DFT results

GaAs (gallium monoarsenide), vacancy on the As sublattice, defect charge of +3
functional: PBEsol (partly with r2SCAN force constants) + T-matrix
remark: not checked against measurements; the defect's scattering is probably a little low; a charged defect's resonance can depend on the cell's size; a lower structure may have been missed; this charge state may not be the stable one
lowest resonant phonon-scattering frequency, sharp or broad, from the scattering phase shifts: 3.2 THz

In-Ga-Zn oxide (amorphous, 3:1:2 metal atomic ratio), In atom (bonded to 6 O; 3.79 Å from the defect) at interstitial H (charge -1; as H on metal; nearest metals Zn at 1.7 Å, In at 1.8 Å, In at 2.8 Å, In at 2.8 Å and Ga at 3.4 Å)
functional: HSE06 on r2SCAN geometries
remark: such values missed their lab check, which had only other elements; a learned potential made the glass; usually not the lowest form at this charge
¹¹⁵In nuclear quadrupole coupling constant (C_Q): 221 MHz

diamond (carbon), pair made of Mg at a substitutional site and Si at a substitutional site, charge 0, atom: C with 3 C at 1.52 to 1.54 Å and 1 Si at 1.82 Å, 1.8 Å from the defect
functional: PBEsol ΔSCF on r2SCAN geometries
remark: such values missed their lab check; one k-point can split like atoms by about 0.3 eV
change in carbon 1s binding energy from its perfect-crystal value: -1.52 eV

B1-phase ZnO with In occupying 8.33% of the cation sites and 4.17% of the cation sites vacant for charge compensation, stress-free, Zn42In4O48 SQS supercell, one configuration
functional: r2SCAN+rVV10
remark: the same calculation in HSE06 missed its lab check
calculated band gap Eg (counting any defect levels): 1.41 eV

In-Ga-Zn oxide (amorphous, 1:3:6 metal atomic ratio), O atom (bonded to 2 Ga and 1 Zn at 1.84 to 1.91 Å), undefected host, quenched structure no. 8
functional: HSE06 on r2SCAN geometries
remark: such values missed their lab check; a learned potential made the glass
¹⁷O quadrupolar coupling constant C_Q: 5.92 MHz

Mo3Al (space group Pm-3n, No. 223), freestanding 1.18-nm-thick (100)-oriented thin film, 9 atomic layers thick, with two Al/Mo-terminated surfaces
functional: PBEsol on rescaled r2SCAN geometries
density of states at the Fermi level: 0.752 states/(eV atom)

α-cristobalite SiO2(101) surface with 4.9 single silanols/nm², etch step (*O)SiF3 + HCl(g) + H2O(g) → *OH + H2O(g) + SiClF3(g) (HCl breaking the last Si-O back bond, with H2O as the proton's relay; once the site has reacted with 2 HF), 1.63 nm² supercell
functional: rev-vdW-DF2//r2SCAN+rVV10
remark: not checked against measurements
E(separated products) − E(separated reactants): 0.44 eV
reaction energy from separated reactants to separated products at the most favorable site found: 0.30 eV
final-state energy relative to the separated reactants (products still adsorbed): -0.33 eV
total desorption energy of the two gaseous products: 0.78 eV

ZnF2(110) with one added ZnF2 unit, ligand transfer F* + TiCl4 → Cl* + TiFCl3, which hands Cl to the added Zn atom (originally bonded to 5 F), surface unit cell of 1.65 nm²
functional: RPBE//r2SCAN+rVV10
remark: r2SCAN+rVV10 missed its lab check on barriers; a higher saddle may lie on the way; a lower path may exist; the saddle may be that of another motion
intrinsic activation energy (relative to the adsorbed reactant): -0.01 eV
ΔETS (relative to the separated reactants): -0.49 eV
reverse barrier height referenced to the adsorbed products: -0.02 eV

hydroxylated (-111) surface of monoclinic HfO2 (2.3 terminal OH/nm², 2.3 bridging OH/nm², 2.3 H2O/nm²), C atom (in C5H7O2; bonded to O and 2 C; one of 2 alike) of reacted acetylacetone (enol) (split into C5H7O2 (on Hf) and H (on O)), surface coverage 0.76 nm⁻²
functional: r2SCAN ΔSCF on r2SCAN+rVV10 geometries
remark: its lab check passed, but had no case like this; other products may be lower
binding energy Eb of the carbon 1s level with respect to the vacuum level of the surface without adsorbates (calibrated to one measured line): 291.84 eV

HfZrO4 (hafnium zirconate) (space group Pc, No. 7), pair made of F replacing O and Si replacing Hf, polar orthorhombic phase, Hf and Zr in alternate (001) planes, charge +1, at a 3-fold site of O, C1 symmetry, local vibrational mode: the 3rd highest of 3, mostly of atoms other than the defect's Si and F
functional: RPBE at r2SCAN's lattice
remark: its lab check passed, but had no case like this
ω_harm: 833 1/cm

copper interstitial in amorphous TiN, starting positions at the largest voids, after relaxation, mean over sites
functional: RPBE on r2SCAN geometries
remark: the same calculation in r2SCAN missed its lab check; a learned potential made the glass; single hops understate the barrier to diffusion
minimum single-hop barrier: 1.07 eV

Zr2Al2O7 glass, one H2 molecule, most favorable site in one cell, center to nearest glass atom 2.57 Å before insertion, shortest contact after insertion 2.24 Å for H–O, no thermal motion
functional: r2SCAN+rVV10
remark: a learned potential made the glass; for the intact gas, which may also react with the glass
net AIM charge on the molecule: -0.01 e
guest molecule bond length: 0.751 Å
max. glass-atom displacement: 0.06 Å
E_strain (glass): 0.02 eV

WSi2 (tungsten silicide) (space group I4/mmm, No. 139), Sb replacing W, chemical potentials bounded by the elemental phases or spontaneous vacancy formation, competing compounds not considered
functional: PBEsol on r2SCAN geometries
remark: not checked against measurements; may not be converged with the cell's size
heat of solution of bulk antimony at the W-rich limit: 6.80 eV
heat of solution of bulk antimony at the Si-rich limit: 5.46 eV

θ-aluminum(III) oxide, O monovacancy, O site with Al coordination number 3 and average bond distance 1.83 Å, supercell moment 1 μB for charge +1, 0 μB for charge 0, metastable atomic arrangement for charge 0
functional: r2SCAN
remark: one charge is never the lowest (negative U)
total mass-weighted distortion ΔQ (+1/0): 2.13 amu^½ Å
maximum ionic displacement between the +1 and 0 charge states: 0.24 Å

InP (indium monophosphide), pair made of C replacing P and Sn replacing In, ground-state configuration in each charge state
functional: DD-r2SCAN
lowest principal value of the force dipole tensor at defect charge q = 0 (positive when it dilates the crystal): -10.5 eV
middle principal value of the elastic dipole tensor Pij at q = 0 (positive = expands the crystal): -9.9 eV
largest principal value of the elastic dipole tensor in charge state 0 (positive for lattice expansion): -9.9 eV

Sc diffusion along the (10-11)[1-210] symmetric tilt grain boundary in hcp Ru
functional: PBEsol
remark: the same calculation in r2SCAN missed its lab check
E_segr vs the solute in its ground-state site in bulk Ru (<0 = bound): -0.50 eV

amorphous In-Zn oxide (In:Zn = 1:1), O atom (bonded to 3 In; to 4 In without the defect; 2.71 Å from the defect) at an O vacancy (charge +2; the missing O was bonded to 4 In; nearest metals In at 2.3 Å, In at 2.5 Å, In at 2.7 Å, In at 2.8 Å and Zn at 3.1 Å)
functional: r2SCAN
remark: such values missed their lab check; a learned potential made the glass; includes a lasting rearrangement of the glass
¹⁷O quadrupolar coupling constant C_Q: 5.06 MHz
EFG asymmetry parameter η: 0.07

InAlP2:S (space group P-4m2) with S substituting 6.25% of P, [S_P] = 1.4×10²¹ cm⁻³, ordered-alloy model without spin-orbit coupling, periodic arrangement of neutral dopant atoms, undoped bulk r2SCAN cell dimensions
functional: LAK on r2SCAN geometries
remark: not checked against measurements
electron–dopant scattering potential (rms matrix element × cell volume) for states 1.11 Å⁻¹ apart and 0.14 eV from the band edge: 58 eV Å³

amorphous Ga-Zn mixed oxide with a molar Ga-to-Zn ratio of 5:1, O atom (bonded to 2 Ga and 1 Zn at 1.80 to 1.93 Å), undefected host, quenched structure no. 6
functional: r2SCAN
remark: such values missed their lab check; a learned potential made the glass
¹⁷O quadrupolar coupling constant C_Q: 4.91 MHz
EFG asymmetry parameter η: 0.27

near-interface V_O, SiO2 on the polar faces of GaN, 5.5 Å into the amorphous SiO2 from interface 2, the N face, (000-1), of GaN against SiO2, total charge 0, reaction: Si-Si + H2 → Si-H + H-Si
functional: r2SCAN + harmonic transition-state theory
remark: one path at one site in one model; may include a change elsewhere in the stack; only H's modes are counted; no tunnelling; not checked against measurements
kH/kD for the forward reaction at 125 °C: 1.7
kH/kD for the forward reaction at 400 °C: 1.8
reverse-rate isotope ratio, H over D, at T = 125 °C: 2.7
reverse-rate isotope ratio, H over D, at T = 400 °C: 1.9

reaction Ti(C6H6)2* → Ti(cyclo[CCHCHCHCHCH])(C6H6)* + H* on Si-terminated C54-TiSi2(111) precovered with 8.8 Cl per nm², 1.82 nm² surface supercell
functional: harmonic transition-state theory on rev-vdW-DF2
remark: this method missed its lab check on clean surfaces' barriers; the layer has a lower arrangement that the search missed; the barrier may be far too high, as the path may not begin at the reactant's lowest pose; the surface itself rearranges; the layer rearranges into a higher form than its reference, and a lower one may exist; may include a further rebuilding of the surface; any barrier to entering the layer is left out; only an estimate, as no saddle converged; may be too fast, as any rise to the separated fragments isn't counted
log10 of the probability of reaction per impinging gas molecule at 300 °C, provided the layer does not block it: -2.1

surface reaction of Cu(1-dimethylamino-2-propoxide)2*, Cu(dmap)2* → Cu(CH3N(CH3)CH2CH(CH2)O)(dmap)* + H*, on Al-terminated θ-CuAl2(001) with 2.7 CH3CH(CH2)CH3 per nm² already adsorbed, 1.83 nm² cell, dmap: 1-dimethylamino-2-propoxide
functional: optB88-vdW//rev-vdW-DF2
remark: the same calculation in rev-vdW-DF2 missed its lab check on clean surfaces' barriers; the surface itself rearranges; the layer rearranges into a higher form than its reference, and a lower one may exist; the search may have missed a lower arrangement of the layer; any barrier to entering the layer is left out
transition-state energy relative to the gas-phase reactant: -2.71 eV

IrO2 (iridium(IV) oxide) (space group P42/mnm, No. 136), S interstitial migration, S on the O site with that atom kicked out in the ground state, along the fastest diffusion direction, [001], at 1 bar S2, assuming a dilute solution and no compound formation
functional: RPBE + harmonic transition-state theory on rescaled r2SCAN geometries and vibrations
remark: not checked against measurements
common logarithm of the permeability coefficient in atoms per metre per second at 100 °C: -54.3
common logarithm of the permeability coefficient in atoms per metre per second at 400 °C: -22.4
common logarithm of the permeability coefficient in atoms per metre per second at 800 °C: -7.6

β-Ga2O3(010), hydroxylated, terminal OH 5.8 nm⁻², bridging OH 5.8 nm⁻², reaction O-Sn(iPr)(NMe2)2* + H2O → O-Sn(iPr)(NMe2)(OH)* + HNMe2 (co-reactant's ligand exchange; following O-H* + Sn(iPr)(NMe2)3 → O-Sn(iPr)(NMe2)2* + HNMe2; the grafted Sn is bonded to one O and two OH of the surface), surface cell area 1.37 nm²
functional: r2SCAN+rVV10
remark: other bonds change too; the reference surface relaxed to a lower form
ZPE(separated products) − ZPE(separated reactants): 0.12 eV